With r²SCAN+rVV10, we obtain for a Pd(001) top electrode / P4mm PbTiO₃(001) / SrO-terminated SrRuO₃(001) bottom electrode stack under short-circuit conditions (17 cation planes, TiO₂-terminated, cubic perovskite SrRuO₃ and fcc Pd electrodes strained to the film, abrupt single-domain model, P down, away from the top interface) (remark: not checked against measurements) an out-of-plane strain ε33 at the film's midplane (reference: bulk at the same in-plane lattice) of -2.5 % and an avg. out-of-plane polar cation–anion offset (bulk) of 0.41 Å.
With r²SCAN+rVV10, we obtain for a shorted capacitor of wurtzite ZnO (0001) between CoAl(110) electrodes (8 cation planes thick, CsCl-type CoAl strained to fit the film, single domain) (remark: not checked against measurements; an interface reacted) an out-of-plane strain ε33 at the film's midplane (reference: bulk at the same in-plane lattice) of 0.4 %.